| Formula | Space group | Theory | Result |
|---|---|---|---|
| Hf2PdPtGeSi | Pmm2 | PET-OMat-S (machine-learned potential) | bulk modulus 147 GPa |
| TaW2ReS8 | P-6m2 | PBE+D3(BJ) | density of states within about 0.4 eV of the Fermi level 0.367 states/eV per atom; spin polarisation near the Fermi level 13.05 % |
| SrCd4La | F-43m, no. 216 | PET-MAD-S 1.6 (machine-learned potential) | bulk modulus 51 GPa |
| CoCu2 | I4/mmm, no. 139 | revPBE | density of states within about 0.2 eV of the Fermi level 0.797 states/eV per atom; mean Fermi velocity 3.620 10⁵ m/s; spin polarisation near the Fermi level -61.19 %; largest spin moment on one atom 1.702 μB |